Simulation summary

We ran DFT-r2SCAN on BaOs$_2$Si$_2$ (Fddd, #70) and found that its Os–Si nearest-neighbor distance is 2.35 Å and its Ba–Si nearest-neighbor distance is 3.36 Å.

We ran r2SCAN+rVV10 on Tl$_2$Cu$_2$AuBr$_6$ (P$\bar{1}$, #2) and found that its net magnetization is 0.00 μ_B/atom.